Calculations on InGaCuO4 (R3m) (-2% uniaxial strain along [0001]) with SevenNet-l3i5 (machine-learned potential) yield an E_strain of 1.089 meV/atom and an axial stress under uniaxial loading (tensile positive) of -1.572 GPa.
With MACE-MPA-0 (machine-learned potential), we obtain for Cs2PbSnCl6 (P4/mmm) a lowest zone-center optical phonon frequency (negative if imaginary) of -84.67 cm⁻¹.
Calculations on CoGe4Ni2Ti (Pm) with GGA-PBE yield a D(E) averaged from about 0.2 eV below to about 0.2 eV above EF of 0.570 states/eV per atom.
Calculations on N6Nb5Zr (R32) (+4.5% biaxial strain parallel to (10-10), zero out-of-plane strain) with r²SCAN yield an E_strain of 93.31 meV/atom and an average in-plane stress (tensile positive) of 27.77 GPa.